gamma0-lithium magnesium orthosilicate was studied in r²SCAN, where its rms vibrational amplitude of lithium along a single axis at T = 0 K equals 0.081 Å, its rms vibrational amplitude of magnesium along a single axis at T = 0 K equals 0.051 Å, its rms vibrational amplitude of silicon along a single axis at T = 0 K equals 0.041 Å and its rms vibrational amplitude of oxygen along a single axis at T = 0 K equals 0.056 Å.

Ca2GaSbO6 [P2_1/c, no. 14] was studied in r²SCAN, where its rms vibrational amplitude of calcium along a single axis at T = 0 K equals 0.047 Å, its rms vibrational amplitude of gallium along a single axis at T = 0 K equals 0.035 Å, its rms vibrational amplitude of antimony along a single axis at T = 0 K equals 0.028 Å and its rms vibrational amplitude of oxygen along a single axis at T = 0 K equals 0.055 Å.

Within r2SCAN+U, ZnV2O4 [I4_1/a, no. 88] is found to have an rms vibrational amplitude of zinc along a single axis at T = 0 K of 0.040 Å, an rms vibrational amplitude of vanadium along a single axis at T = 0 K of 0.038 Å and an rms vibrational amplitude of oxygen along a single axis at T = 0 K of 0.051 Å.

CuMg2V2O8 [P2_1/c, no. 14] was studied in r²SCAN, where its rms vibrational amplitude of copper along a single axis at T = 0 K equals 0.041 Å, its rms vibrational amplitude of magnesium along a single axis at T = 0 K equals 0.052 Å, its rms vibrational amplitude of vanadium along a single axis at T = 0 K equals 0.037 Å and its rms vibrational amplitude of oxygen along a single axis at T = 0 K equals 0.056 Å.

SrMnPtO6 [P312, no. 149] was studied in r²SCAN, where its rms vibrational amplitude of strontium along a single axis at T = 0 K equals 0.043 Å, its rms vibrational amplitude of manganese along a single axis at T = 0 K equals 0.038 Å, its rms vibrational amplitude of platinum along a single axis at T = 0 K equals 0.028 Å and its rms vibrational amplitude of oxygen along a single axis at T = 0 K equals 0.057 Å.

Within r²SCAN, Hf8C5N3 [R-3m, no. 166] is found to have an rms vibrational amplitude of hafnium along a single axis at T = 0 K of 0.026 Å, an rms vibrational amplitude of carbon along a single axis at T = 0 K of 0.050 Å and an rms vibrational amplitude of nitrogen along a single axis at T = 0 K of 0.051 Å.

Cs2Al2O(AsO4)2 [P-1] was studied in r²SCAN, where its rms vibrational amplitude of cesium along a single axis at T = 0 K equals 0.050 Å, its rms vibrational amplitude of aluminum along a single axis at T = 0 K equals 0.048 Å, its rms vibrational amplitude of arsenic along a single axis at T = 0 K equals 0.040 Å and its rms vibrational amplitude of oxygen along a single axis at T = 0 K equals 0.067 Å.

BaMn2(PO4)2 [R-3, no. 148] was studied in r2SCAN+U, where its rms vibrational amplitude of barium along a single axis at T = 0 K equals 0.040 Å, its rms vibrational amplitude of manganese along a single axis at T = 0 K equals 0.045 Å, its rms vibrational amplitude of phosphorus along a single axis at T = 0 K equals 0.040 Å and its rms vibrational amplitude of oxygen along a single axis at T = 0 K equals 0.058 Å.

Within r2SCAN+rVV10, Ba3Se2S [P-3m1, no. 164] is found to have an rms vibrational amplitude of barium along a single axis at T = 0 K of 0.040 Å, an rms vibrational amplitude of selenium along a single axis at T = 0 K of 0.046 Å and an rms vibrational amplitude of sulfur along a single axis at T = 0 K of 0.058 Å.

Ag2FeAlO4 [P-3m1] was studied in r2SCAN+U, where its rms vibrational amplitude of silver along a single axis at T = 0 K equals 0.039 Å, its rms vibrational amplitude of iron along a single axis at T = 0 K equals 0.039 Å, its rms vibrational amplitude of aluminum along a single axis at T = 0 K equals 0.044 Å and its rms vibrational amplitude of oxygen along a single axis at T = 0 K equals 0.051 Å.

Within r²SCAN, MnPt2 [I4_1/amd, no. 141] is found to have an rms vibrational amplitude of manganese along a single axis at T = 0 K of 0.042 Å and an rms vibrational amplitude of platinum along a single axis at T = 0 K of 0.029 Å.

zircon-type calcium chromate(VI) was studied in r²SCAN, where its rms vibrational amplitude of calcium along a single axis at T = 0 K equals 0.048 Å, its rms vibrational amplitude of chromium along a single axis at T = 0 K equals 0.040 Å and its rms vibrational amplitude of oxygen along a single axis at T = 0 K equals 0.065 Å.

Ca2InRhO6 [P2_1/c, no. 14] was studied in r²SCAN, where its rms vibrational amplitude of calcium along a single axis at T = 0 K equals 0.049 Å, its rms vibrational amplitude of indium along a single axis at T = 0 K equals 0.033 Å, its rms vibrational amplitude of rhodium along a single axis at T = 0 K equals 0.030 Å and its rms vibrational amplitude of oxygen along a single axis at T = 0 K equals 0.058 Å.

SrCu2(TeO3)2Cl2 [P2_1, no. 4] was studied in r²SCAN, where its rms vibrational amplitude of strontium along a single axis at T = 0 K equals 0.044 Å, its rms vibrational amplitude of copper along a single axis at T = 0 K equals 0.045 Å, its rms vibrational amplitude of tellurium along a single axis at T = 0 K equals 0.035 Å, its rms vibrational amplitude of chlorine along a single axis at T = 0 K equals 0.062 Å and its rms vibrational amplitude of oxygen along a single axis at T = 0 K equals 0.061 Å.

AuAl [Pnma, no. 62] was studied in r²SCAN, where its rms vibrational amplitude of gold along a single axis at T = 0 K equals 0.035 Å and its rms vibrational amplitude of aluminum along a single axis at T = 0 K equals 0.054 Å.

Eu2HoTaO6 [P2_1/c, no. 14] was studied in r²SCAN, where its rms vibrational amplitude of europium along a single axis at T = 0 K equals 0.036 Å, its rms vibrational amplitude of holmium along a single axis at T = 0 K equals 0.029 Å, its rms vibrational amplitude of tantalum along a single axis at T = 0 K equals 0.027 Å and its rms vibrational amplitude of oxygen along a single axis at T = 0 K equals 0.059 Å.